{"compound": "TlY₂PuO₈", "space_group": "Cmmm", "method": "r2SCAN", "electron effective mass along the a axis [m_e]": 25, "electron effective mass along [001] [m_e]": 33, "b-axis electron effective mass [m_e]": 42}
{"compound": "UAm₃O₇", "space_group": "Cmcm", "method": "r²SCAN+U", "electron effective mass along [001] [m_e]": 6.4, "electron effective mass along the a axis [m_e]": 18, "b-axis electron effective mass [m_e]": 22}
{"compound": "C4H6ON2S2", "space_group": "P-1", "method": "r²SCAN+rVV10", "m_e* at 12° from the (100) plane normal [m_e]": 1.3, "effective mass of electrons at an angle of 8° to the crystallographic b axis [m_e]": 2.5, "electron effective mass at 23° from the normal to the ab plane [m_e]": 6.7}
{"compound": "CaYP7O20", "space_group": "C2/c", "method": "r2SCAN", "m_e* at 16° from the (100) plane normal [m_e]": 0.59, "electron effective mass perpendicular to that direction [m_e]": 0.58}
{"compound": "Tl₃Pr₂PmS₆", "space_group": "C2/m", "method": "r²SCAN+rVV10", "b-axis electron effective mass [m_e]": 0.61, "electron effective mass along the a axis [m_e]": 0.61, "m_e* (⊥ ab) [m_e]": 5.7}
{"compound": "EuRhF₆", "space_group": "P1̄", "method": "r2SCAN", "m_e* at 17° from [11̄1̄] [m_e]": 6.3, "conduction-band effective mass 24° off the ac-plane normal [m_e]": 12, "effective mass of electrons at an angle of 18° to the crystallographic a axis [m_e]": 30}
{"compound": "LaAg₅S₄", "space_group": "C2/m", "method": "r2SCAN", "electron mass 2° off the c-axis [m_e]": 0.12, "b-axis electron effective mass [m_e]": 0.19, "m_e* at 2° from the (100) plane normal [m_e]": 0.21}
{"compound": "Li₂DySbS₄", "space_group": "P2/m", "method": "r2SCAN", "b-axis electron effective mass [m_e]": 0.22, "electron effective mass along [001] [m_e]": 0.51, "conduction-band effective mass along the bc-plane normal [m_e]": 7.5}
{"compound": "C₁₈H₆S₃", "space_group": "P2₁", "method": "r²SCAN+rVV10", "m_e* at 15° from the (100) plane normal [m_e]": 7.2, "b-axis electron effective mass [m_e]": 9.9, "electron mass 15° off the c-axis [m_e]": 19}
{"compound": "RbLaCdS₃", "space_group": "Cmcm", "method": "r²SCAN+rVV10", "electron effective mass along the a axis [m_e]": 0.29, "electron effective mass along [001] [m_e]": 0.34, "b-axis electron effective mass [m_e]": 0.52}
{"compound": "La2NiSnO6", "space_group": "R-3", "method": "r²SCAN+U", "ab-plane effective electron mass [m_e]": 2.5, "electron effective mass along [001] [m_e]": 2.4}
{"compound": "CaLa₂Ta₂N₆", "space_group": "I4/mmm", "method": "r2SCAN", "ab-plane effective electron mass [m_e]": 0.15}
{"compound": "Ba₂CaBi₂", "space_group": "Cmc2₁", "method": "r²SCAN+rVV10", "electron effective mass along the a axis [m_e]": 0.21, "electron effective mass along [001] [m_e]": 0.65, "b-axis electron effective mass [m_e]": 0.72}
{"compound": "BaCaBiI", "space_group": "R3̄m", "method": "r²SCAN+rVV10", "ab-plane effective electron mass [m_e]": 0.55, "electron effective mass along [001] [m_e]": 0.63}
{"compound": "Ba2N2Se", "space_group": "C2/c", "method": "r²SCAN+rVV10", "b-axis electron effective mass [m_e]": 0.68, "conduction-band effective mass along the bc-plane normal [m_e]": 1.2, "electron effective mass along [001] [m_e]": 2.2}
{"compound": "NiPSe₃", "space_group": "R3̄", "method": "r²SCAN+rVV10", "ab-plane effective electron mass [m_e]": 1.5, "electron effective mass along [001] [m_e]": 5.2}